{"formula": "Si", "sg": "Fd-3m", "case": "in shear on (111) along [11-2], other stresses relaxed", "xc": "HSE06 on r2SCAN geometries", "remark": "on a coarse k-mesh that may miss the band edges", "band gap (at r2SCAN's highest stress) [eV]": 0.00}
{"formula": "InP", "sg": "F-43m", "case": "stretched along [111], otherwise unconstrained", "xc": "r2SCAN meta-GGA", "remark": "on a k-mesh that may miss the band edges", "theoretical band gap (at 0% tensile strain) [eV]": 1.02, "theoretical band gap (at 1% tensile strain) [eV]": 0.96, "theoretical band gap (at 2.5% tensile strain) [eV]": 0.85, "theoretical band gap (at 5% tensile strain) [eV]": 0.63, "theoretical band gap (at 7.5% tensile strain) [eV]": 0.40, "theoretical band gap (at 10% tensile strain) [eV]": 0.18}